First-principles data

crystal  symmetry  case  method  remark  result
Ni4PtZr  F-43m  -  SevenNet-l3i5 (machine-learned potential)  -  V/N 13.1 Å^3/atom
AlAg  Pmmn  (001) surface plane, 18.9 Å thick film  r²SCAN  doubtful  near-Fermi-level density of states (DOS, window half-width ≈ 0.2 eV) 0.341 states/eV per atom